r2SCAN+rVV10 predicts that K2SnSb2Se6 [P-3] has a ΔE(VB1–VB2) of 0.21 eV.
r2SCAN meta-GGA predicts that Li2CuH3 [C2/c] has a ΔE(VB1–VB2) of 0.34 eV.